Calculated properties

ordered Mg0.25Cd0.5Zn0.25S (Pm, no. 6), -1.2% biaxial strain in the (001) plane
functional: DFT-PBEsol
distance from cadmium to the furthest atom in its first coordination sphere: 2.507 Å
relative change in the (001) interplanar spacing: 1.295 %

ordered Mg0.375Cd0.125Zn0.5O (Pm, no. 6), -1.2% biaxial strain in the (001) plane
functional: DFT-r2SCAN
distance from cadmium to the furthest atom in its first coordination sphere: 2.236 Å
relative change in the (001) interplanar spacing: 1.376 %

ordered Mg0.25Cd0.5Zn0.25O (Pm, no. 6), +0.8% biaxial strain in the (100) plane
functional: DFT-PBEsol
distance from cadmium to the furthest atom in its first coordination sphere: 2.257 Å
relative change in the (100) interplanar spacing: -1.595 %

CaCdAsI (Pmm2), +1% uniaxial strain along [001]
functional: DFT-PBEsol
distance from cadmium to the furthest atom in its first coordination sphere: 2.540 Å
mean lateral strain ε_lat: -0.405 %